First-principles data

Al2ZrSr2BaO9 (P-3m1)
functional: LDA
electronic density of states near the Fermi level (within about 0.4 eV): 0.625 states/eV per atom

NbW3GeSi7 (P4mm)
functional: vdW-DF3-opt2
electronic density of states near the Fermi level (within about 0.4 eV): 0.208 states/eV per atom

CuVAs (P4/nmm)
functional: LDA
electronic density of states near the Fermi level (within about 0.4 eV): 0.592 states/eV per atom

Fe2PdPtNi4B4 (Amm2)
functional: r2SCAN
electronic density of states near the Fermi level (within about 0.4 eV): 0.640 states/eV per atom
spin polarisation near the Fermi level: -33.20 %
ω_max(Γ) of the simulation cell: 527.6 cm-1
largest single-site spin moment (m_max): 2.759 μB
formation energy referenced to the Fmm2 phases of FePdNi2B2 and FePtNi2B2: -0.527 meV per atom